Within vdW-DF-cx, Tl2YLaTe2S2 in P2/m, no. 10 (remark: doubtful: it includes the strain energy of another functional's geometry) is found to have an energy of mixing from LaYTl2S4 and LaYTl2Te4 in the P2/m structure of 84.37 meV/atom.